First-principles data

ordered Ba0.75Sr0.25CoO3 [Pmm2] / r2SCAN+U / mean Ba Bader volume 22.1 Å³ / mean Sr Bader volume 17.3 Å³ / mean Co Bader volume 6.5 Å³ / mean O Bader volume 12.4 Å³
ScTi5In2 [Amm2] / r2SCAN meta-GGA / mean Sc Bader volume 12.6 Å³ / mean Ti Bader volume 16.5 Å³ / mean In Bader volume 30.3 Å³
Sr2Sb2S5 [P21/c] / r2SCAN+rVV10 / mean Sr Bader volume 18.9 Å³ / mean Sb Bader volume 26.6 Å³ / mean S Bader volume 31.8 Å³
PbCuAsO4 [P-1] / r2SCAN meta-GGA / mean Pb Bader volume 23.5 Å³ / mean Cu Bader volume 17.4 Å³ / mean As Bader volume 7.5 Å³ / mean O Bader volume 14.7 Å³
C4H12AuN [P4/nmm] / r2SCAN+rVV10 / mean N Bader volume 7.2 Å³ / mean H Bader volume 5.5 Å³ / mean Au Bader volume 41.2 Å³ / mean C Bader volume 8.9 Å³
Na2FeSe2 [Ibam] / r2SCAN meta-GGA / mean Na Bader volume 10.0 Å³ / mean Fe Bader volume 13.6 Å³ / mean Se Bader volume 40.7 Å³
EuI3O9 [P21/c] / r2SCAN meta-GGA / mean Eu Bader volume 14.8 Å³ / mean I Bader volume 16.1 Å³ / mean O Bader volume 14.9 Å³
Cs2HfSe3 [Cmcm] / r2SCAN+rVV10 / mean Cs Bader volume 39.8 Å³ / mean Hf Bader volume 14.8 Å³ / mean Se Bader volume 41.3 Å³
La2Co2Rh3B4 [Fmmm] / r2SCAN meta-GGA / mean La Bader volume 19.1 Å³ / mean Co Bader volume 11.6 Å³ / mean Rh Bader volume 16.0 Å³ / mean B Bader volume 9.2 Å³
Cs2KNp2S7 [I4/mmm] / r2SCAN+rVV10 / mean Cs Bader volume 38.2 Å³ / mean K Bader volume 22.4 Å³ / mean Np Bader volume 17.6 Å³ / mean S Bader volume 32.1 Å³
C15H15NO4S [P-1] / r2SCAN+rVV10 / mean C Bader volume 10.2 Å³ / mean H Bader volume 6.3 Å³ / mean O Bader volume 16.8 Å³ / mean N Bader volume 14.3 Å³ / mean S Bader volume 5.6 Å³
Mg2Pd4Sn3 [C2/m] / r2SCAN meta-GGA / mean Mg Bader volume 5.9 Å³ / mean Pd Bader volume 22.1 Å³ / mean Sn Bader volume 21.8 Å³